DFT results

In<sub>2</sub>GaP<sub>2</sub>Sb (No. 119), Zn dopant on an In site (ZnIn), substitution level 1/10 by LDA (remark: doubtful: it includes the strain energy of another functional's geometry) -> substitution energy 0.0 eV
ZrNi<sub>4</sub>In (No. 216), Au dopant on a Ni site (AuNi), substitution level 1/16 by vdW-DF-C09 (remark: doubtful: it includes the strain energy of another functional's geometry) -> substitution energy 0.6 eV
BeCdGe2As4 (I-4), Al substituting for Cd, 1 in 5 by PBEsol+D3(BJ) (remark: doubtful: it includes the strain energy of another functional's geometry) -> substitution energy -0.2 eV
K<sub>2</sub>ScTlCl<sub>6</sub> (No. 146), Sr dopant on a K site (SrK) (site 1 of 2), substitution level 1/8 by r²SCAN -> substitution energy -0.2 eV
LaYAgCu (No. 99), Fe dopant on a Cu site (FeCu), substitution level 1/8 by HSE06 (remark: doubtful: it includes the strain energy of another functional's geometry) -> substitution energy 2.2 eV
A15 V<sub>3</sub>Pd, Ag dopant on a vanadium site (Ag<sub>V</sub>), substitution level 1/24 by MACE-MPA-0 (machine-learned potential) -> substitution energy 1.2 eV
Ti3Pd5 (P4/mmm), Mg substituting for Pd (next to 5 Pd and 5 Ti), 1 in 20 by r2SCAN+D3(BJ) -> substitution energy 0.6 eV
Bi<sub>5</sub>SbS<sub>3</sub>Te<sub>6</sub>, As dopant on a Te site (AsTe) (site 2 of 6) in a sheet, substitution level 1/12 by MACE-MPA-0 (machine-learned potential) -> substitution energy 0.8 eV
CdHg<sub>2</sub>SSe<sub>2</sub> (No. 8), As dopant on a S site (AsS), substitution level 1/6 by PET-OMat-S (machine-learned potential) -> substitution energy 1.3 eV
tetragonal SrTiO<sub>3</sub>, Rh dopant on a Sr site (RhSr), substitution level 1/8 by r2SCAN+D3(BJ)-ATM -> substitution energy 8.9 eV
PdNi<sub>2</sub>Sn (No. 123), Cd dopant on a Pd site (CdPd), substitution level 1/8 by optPBE-vdW (remark: doubtful: it includes the strain energy of another functional's geometry) -> substitution energy 1.0 eV
TaMo<sub>2</sub> (No. 164), Re dopant on a Mo site (ReMo) (next to 2 Mo and 6 Ta), substitution level 1/24 by vdW-DF3-opt1 (remark: doubtful: it includes the strain energy of another functional's geometry) -> substitution energy -0.4 eV